Compound & System & Method & Remark & Result \\
\hline
H loss from cyclo[C(CHCH)CHCHCHCHCH]* to the surface, giving cyclo[C(CHCH)CCHCHCHCH]* + H*, on Ru(10-15) & - & harmonic transition-state theory on optB88-vdW//rev-vdW-DF2 & the same calculation in rev-vdW-DF2 missed its lab check on barriers & log10 of the forward rate constant in s⁻¹ (200 °C) 5.7; log10 of the forward rate constant in s⁻¹ (300 °C) 7.1; log10 of the forward rate constant in s⁻¹ (400 °C) 8.0; log10 of the backward rate constant in s⁻¹ (300 °C, per site at unit coverages) 5.6 \\
reaction CH3C(CH2)CH2* + O* → tmm* + OH* on Mo(111) & tmm: trimethylenemethane & harmonic transition-state theory on optB88-vdW//rev-vdW-DF2 & the same calculation in rev-vdW-DF2 missed its lab check on barriers & log10 of the forward rate constant in s⁻¹ (200 °C, per site at unit coverages) 4.6; log10 of the forward rate constant in s⁻¹ (300 °C, per site at unit coverages) 6.0; log10 of the forward rate constant in s⁻¹ (400 °C, per site at unit coverages) 7.0; log10 of the backward rate constant in s⁻¹ (300 °C, per site at unit coverages) 7.3 \\